Computed values

1. isolated neutral K–Nb diatomic system, most stable electronic state found within the spin-unrestricted approach: scalar-relativistic r²SCAN net number of unpaired spins (1.3 Å apart) 4, net number of unpaired spins (1.4 Å apart) 4, net number of unpaired spins (1.5 Å apart) 4, net number of unpaired spins (1.6 Å apart) 4, net number of unpaired spins (1.8 Å apart) 4, net number of unpaired spins (2 Å apart) 6